Ga$_2$InTeSe$_2$ [P3m1], (0001) biaxial strain, ε$_∥$ = +2%, ε$_⊥$ = 0 by HSE06+D3 -> calculated smallest direct gap 0.687 eV, energy relative to the unstrained cell 6.309 meV/atom, mean in-plane stress, positive in tension 1.836 GPa
Sn4SiCGe4 [P1], at 2 GPa by HSE06 hybrid DFT -> calculated smallest direct gap 0.646 eV
In$_3$Sc$_4$N$_7$ [I4/mmm] by HSE06 hybrid DFT -> calculated smallest direct gap 1.672 eV
Sr2Nb2O7 [Cmc21], -3% uniaxial strain along [100] by r2SCAN0 -> calculated smallest direct gap 5.866 eV; vs measured: unstrained Sr2Nb2O7 ((110) layered perovskite, Cmc21): band gap = 4.1 eV